We ran r²SCAN on β-U₂Na₂O₇ and found that its D_calc is 6.57 g/cc, its energy relative to competing phases is -43 meV/atom and its cohesive energy Ec is 6.02 eV per atom. In experiments on U2Na2O7 (clarkeite, R-3m), the density is 6.39 g/cm³.
When Cd₄CaTe₅ (101̄1) (space group P3m1, No. 156) is calculated with GGA-PBEsol (remark: perhaps lowered by a distortion), the surface energy per unit area is 0.28 J/m².